{"formula": "PrNiGe", "sg": "Pnma, #62", "xc": "r2SCAN meta-GGA", "imaginary part of the interband dielectric function at 3 eV": 15, "imaginary part of the interband dielectric function at 5 eV": 9.7}
{"formula": "Ca2Ag2Au15", "sg": "R-3m, #166", "xc": "r2SCAN meta-GGA", "imaginary part of the interband dielectric function at 3 eV": 7.7, "imaginary part of the interband dielectric function at 5 eV": 4.9}
{"formula": "CaPd6Si4", "sg": "P-6m2", "xc": "r2SCAN meta-GGA", "imaginary part of the interband dielectric function at 0.5 eV": 49, "imaginary part of the interband dielectric function at 0.75 eV": 51, "imaginary part of the interband dielectric function at 1 eV": 40, "imaginary part of the interband dielectric function at 1.25 eV": 32, "imaginary part of the interband dielectric function at 1.5 eV": 21, "imaginary part of the interband dielectric function at 2 eV": 14}
{"formula": "Y2Ru2Sn", "sg": "C2/c, #15", "xc": "r2SCAN meta-GGA", "imaginary part of the interband dielectric function at 3 eV": 16, "imaginary part of the interband dielectric function at 5 eV": 8.9}